Computed values

Nb2As3 [C2/m] was studied in HSE06 hybrid DFT, where its average DOS within approximately ±0.4 eV of the Fermi level equals 0.395 states/eV per atom.